DFT results

GGA-PBEsol run on aluminum and gallium co-doped monoclinic Hf0.5Zr0.5O2 (P21/c) on 6.25% and 6.25% of cation sites respectively, with 3.12% of O sites vacant for charge compensation, zero pressure, one Hf14Zr14Al2Ga2O62 SQS (remark: not checked against measurements) finished: min(a_pc, b_pc, c_pc) = 5.086 angstrom, pseudocubic lattice parameter b_pc, with a_pc ≤ b_pc ≤ c_pc = 5.140 angstrom, max(a_pc, b_pc, c_pc) = 5.276 angstrom
scalar-relativistic PBE0 run on single gas-phase pair of neutral Ni and Ga atoms, lowest-lying state found, central collision (b = 0), energy in the centre-of-mass frame (remark: not checked against measurements) finished: r_min at 1 eV = 1.721 angstrom, r_min at 3 eV = 1.611 angstrom, r_min at 10 eV = 1.431 angstrom, r_min at 30 eV = 1.227 angstrom, r_min at 100 eV = 0.989 angstrom, r_min at 300 eV = 0.771 angstrom
RPBE//rev-vdW-DF2 run on N(CH3)2(ads) layer on ZrSi2(021) (Si-term., c < a < b), supercell area of 0.92 nm² (remark: not checked against measurements) finished: average formation energy per adsorbate at a coverage of 1.1 nm⁻², relative to gas-phase CH4, NH3 and H2 = 1.70 eV, average formation energy per adsorbate at a coverage of 2.2 nm⁻², relative to gas-phase CH4, NH3 and H2 = 2.09 eV, average formation energy per adsorbate at a coverage of 3.3 nm⁻², relative to gas-phase CH4, NH3 and H2 = 2.19 eV, average formation energy per adsorbate at a coverage of 4.4 nm⁻², relative to gas-phase CH4, NH3 and H2 = 2.39 eV, average formation energy per adsorbate at a coverage of 5.5 nm⁻², relative to gas-phase CH4, NH3 and H2 = 2.77 eV
r2SCAN on HSE06 geometries run on rutile TiO2 (space group P42/mnm), Cu on Ti's site, charge 0, spin 3/2, about C1 symmetry, nucleus: Ti with 6 O at 1.81 to 2.14 Å, 3.06 Å from the atom with the most spin (remark: not checked against measurements; a lower, rearranged state exists; the sign means little, as η is near 1) finished: ⁴⁷Ti quadrupolar coupling constant = -22.3 MHz
HSE run on HfZrO4 (space group Pc, monoclinic), La incorporated on the Zr sublattice, polar orthorhombic phase, Hf and Zr in alternate (001) planes, charge 0, spin 1/2, about C1 symmetry, nucleus: La with 8 O at 2.30 to 2.94 Å, part of the defect, 2.32 Å from the atom with the most spin (remark: a lower, rearranged state exists; the isotropic part lacks core polarization) finished: ¹³⁹La A-tensor principal component (smallest in magnitude) = 71.6 MHz, lanthanum-139 principal hyperfine constant A_2 (second largest in magnitude) = 72.2 MHz, lanthanum-139 principal hyperfine constant A_zz (largest in magnitude) = 218 MHz
r2SCAN+rVV10 run on tetragonal (P42/nmc) ZrO2 with Ti on 12.5% of the cation sites, clamped to the polar phase's (111) plane at -2% biaxial strain, in its own lowest orientation, one quasi-random Zr28Ti4O64 cell (remark: the tetragonal cell is distorted, and is tetragonal only on average) finished: volume per cation site = 33.21 Å³, σ_∥ (mean in-plane stress, tensile positive) = -2.5 GPa
PBE0-D3(BJ)//ωB97X-D3(BJ) run on H⁻ production by DEA to gas-phase CHF2O with COF2 as the neutral fragment, parent molecule: difluoromethoxy radical (remark: not checked against measurements) finished: thermochemical reaction threshold ΔE(0 K) = -0.33 eV
HISS run on monoclinic HfO2, F in an interstitial position, total magnetic moment 2 μB for q = +1 and 1 μB for q = 0, metastable configuration at q = +1 (remark: the same atoms are lower as another defect) finished: mass-weighted structural difference ΔQ = (Σ m_i ΔR_i²)^½ between charge states +1 and 0 = 3.69 amu^½ Å, largest single-atom relaxation between charge states +1 and 0 = 0.16 angstrom
r2SCAN+rVV10 run on amorphous SiO2 with 4.1 F per nm², etch step (*O)SiF3 + COF2(g) → *OCOF + SiF4(g) (COF2 breaking the last Si-O back bond; once the site has reacted with 1 HF), at the Si that starts bonded to F at 1.56, F at 1.57, F at 1.57 and O at 1.61 Å, whose 1.61 Å bond breaks, 1.45 nm² cell (remark: one edge is a state of the slab's back; one patch of a glass that a learned potential made; one site of one small amorphous model; the surface is metastable, as it has a lower form) finished: highest occupied level of the slab relative to the vacuum level before reaction = -8.87 eV, lowest unoccupied orbital energy of the initial slab on the absolute vacuum scale = -2.41 eV, position of the slab's highest occupied electronic level after the step and loss of any gaseous product (vacuum level set to zero) = -8.62 eV, E_LUMO − E_vac of the slab (after the step, any gaseous product desorbed) = -2.18 eV
r²SCAN run on reduced-density amorphous InGaZnO4 (ρ = 5.24 g cm⁻³), O atom (bonded to 2 In and 1 Zn at 1.90 to 2.12 Å), defect-free, melt-quenched sample 2 (remark: such values missed their lab check; a learned potential made the glass) finished: NQCC C_Q for ¹⁷O = 4.07 MHz, quadrupolar asymmetry = 0.75
transition-state theory on rev-vdW-DF2//r2SCAN+rVV10 run on bare Mo(110), MoCl5 adsorbed on a full inhibitor layer of diethyl sulfide (bound by Et2S → C2H5S* + C2H5*; 2.6 per nm²), 1.54 nm² cell, gas at 10 Pa (remark: not checked against measurements; the inhibitors move aside, over an unknown barrier; with estimated vibrations) finished: log10 θ_eq of the intact molecule at 400 °C, neglecting reactions = 0.0
RPBE ΔSCF on r2SCAN+rVV10 geometries run on Ru(0001), with a quarter layer of O in hcp hollows (2×2), O atom (in ClMoO2; bonded to Mo, and to Ru of the surface) of the adsorbed product of the step MoO2Cl2 → MoO2Cl* + Cl*, coverage 0.99 per nm² (remark: not checked against measurements; the product may have lower forms) finished: ΔBE(O 1s) vs. O bonded to Mo in MoO2Cl2(g) (adsorbate-free surface work function Φ added) = -3.08 eV
HSE run on V_O defect in the interface region of a-SiO2 on a-InGaZnO4, interface model 2, layer: amorphous SiO2, distance from interface 1: 0.4 Å, bonded atoms: 2 In + 1 Si (remark: one site in one model; a metastable level; includes a wider rearrangement of the stack; this method missed its lab check; includes rebonding) finished: mass-weighted atomic displacement on charge capture or emission, ΔQ (+2/+1) = 7.8 amu^½ Å
scalar-relativistic ωB97M-V run on single gas-phase pair of neutral V and Cd atoms, lowest-energy electronic solution found, classical scattering integral over the repulsive part of the pair potential, energy as E_CM (remark: not checked against measurements) finished: elastic momentum-transfer cross section Q_m at 100 eV = 4.31 Å², elastic momentum-transfer cross section Q_m at 300 eV = 2.59 Å², elastic momentum-transfer cross section Q_m at 1000 eV = 1.40 Å², elastic momentum-transfer cross section Q_m at 3000 eV = 0.730 Å²
r2SCAN molecular dynamics run on p(2×2) buckled-dimer model of the bare Si0.5Ge0.5(100) surface, one impact of a neutral 25 eV Ar atom, incidence along the surface normal, impact parameter 0.68 Å with respect to Ge at 4.4 Å depth and 1.25 Å with respect to Si at 5.8 Å depth, surface temperature 0 K, depth counted downward from the top host atom (remark: one trajectory, not a mean) finished: kinetic energy (KE) of the bombarding particle after 425.2 fs = 1.88 eV
r2SCAN+rVV10 on r2SCAN geometries run on SiC (space group P63mc, hexagonal), (0001) cleavage with H occupying interstitial sites on the fracture plane, polytype 4H, H areal density 24.4 atoms/nm² (2 per primitive in-plane cell), uncharged cell, interlayer spacing 1.89 Å at the cut, Si and C terminations on opposite sides (remark: not checked against measurements; the guests by themselves already part the crystal) finished: critical stress σ_c for rigid cleavage, estimated at the r²SCAN peak-stress opening = 1.02 GPa, peak traction change Δσ_max/σ_max,0 relative to the pure crystal (estimated at the r²SCAN peak opening) = -98.2 %
optB88-vdW//rev-vdW-DF2 run on dissociation of adsorbed AlH(CH3)F into adsorbed AlHF and CH3 on the Al-terminated Al3Ta(110) surface (remark: this method puts whole depositions too far uphill) finished: reaction energy for separately adsorbed reactants and products = 0.75 eV
r2SCAN+rVV10 run on gallium dangling bond back-bonded to three nitrogen atoms near the interface of SiO2 on polar GaN faces, 0.7 Å into the GaN from interface 1, the Ga face, (0001), of GaN against SiO2, total charge 0, reaction: among the atoms of Ga• + HCl, a step that breaks O-H and forms Ga-Cl (remark: one path at one site in one model; a more direct path may be much lower; a doubtful saddle; no saddle lies above both ends; not checked against measurements) finished: E_a (forward) = 0.88 eV
ωB97X-D3(BJ) run on gaseous MoCp2(OH)⁺, singlet, cation of: bis(cyclopentadienyl)(hydroxo)molybdenum finished: zero-point energy = 5.090 eV
scalar-relativistic r2SCAN run on single gas-phase pair of neutral Rh and Ir atoms, in the lowest electronic state located finished: E_HOMO at R = 0.4 Å = -4.66 eV, E_HOMO at R = 0.45 Å = -4.17 eV, E_HOMO at R = 0.5 Å = -3.84 eV, E_HOMO at R = 0.6 Å = -4.29 eV, E_HOMO at R = 0.7 Å = -4.49 eV, E_HOMO at R = 0.8 Å = -4.22 eV
ωB97X-D3(BJ) run on gaseous SiH2ICH2CH3 finished: dipole moment = 2.01 D
HSE run on MgO (space group Fm-3m, cubic), interstitial Na diffusion, path: the lowest for long-range travel, charge +1 (remark: a rival form or path lies close; not checked against measurements) finished: lowest principal value of the elastic dipole difference, saddle point minus orientation-averaged ground state (positive = expansive) = -16.0 eV, intermediate principal value of the saddle-point elastic dipole tensor relative to the orientation-averaged ground state (positive = expansive) = 9.4 eV, largest principal value of the saddle-point elastic dipole tensor relative to the orientationally averaged ground-state dipole tensor (positive for lattice expansion) = 13.0 eV
r2SCAN + Boltzmann transport with a constant relaxation time run on SrNiGe (space group Pnma, orthorhombic), r2SCAN-relaxed structure, b < a < c (remark: this method missed its lab check on Hall coefficients for a constant mean free path; so anisotropic that a polycrystal's value can lie far from the mean) finished: ordinary low-field Hall coefficient R_H for B ∥ a at 295 K (negative for electrons) = -0.741 ×10⁻¹⁰ m³/C, ordinary R_H (B ∥ b, B → 0, 295 K) = -1.59 ×10⁻¹⁰ m³/C, ordinary Hall resistivity per unit field ρ_H/B at 295 K for weak B along c (negative for electron-like conduction) = -3.66 ×10⁻¹⁰ m³/C, direction-averaged initial slope dρ_H/dB of the ordinary Hall resistivity at 295 K (negative if electron-like) = -2.00 ×10⁻¹⁰ m³/C
r2SCAN-D4//ωB97X-D3(BJ) run on H⁻ production by DEA to gas-phase CuH2 with CuH as the neutral fragment (remark: not checked against measurements) finished: thermochemical reaction threshold ΔE(0 K) = 0.93 eV